reaction Ni(Me-amd)* + H* → Ni* + HMe-amd* on Al-terminated Ni2Al3(10-11), HMe-amd: N,N'-dimethylacetamidine, Me-amd: N,N'-dimethylacetamidinate; rev-vdW-DF2; d_TS(Ni-N), breaking bond: 2.11 Å; TS N···H distance (bond formation): 1.52 Å; ν_imag of the transition state (magnitude, slab frozen): 1140 cm⁻¹; net Bader charge of the adsorbate at the transition state: -3.45 e; ZPE difference between transition state and initial state: -0.06 eV